Calculated properties

Task: estimate the DFT-r2SCAN result for the (100) surface plane of Al3PAs2 (space group I-4m2) (9.9 Å film) (remark: doubtful: it includes the strain energy of another functional's geometry).
Answer: surface energy 0.92 J/m^2

Q: What does MACE-MPA-0 (machine-learned potential) give for Zn5AgNi4 (space group P4/mmm)?
A: The arithmetic mean of the Voigt and Reuss shear moduli is 32.75 GPa, the VRH Young's modulus is 90.06 GPa, the C11 is 168.0 GPa, the C12 is 80.28 GPa, the C13 is 117.2 GPa and the C33 is 120.1 GPa.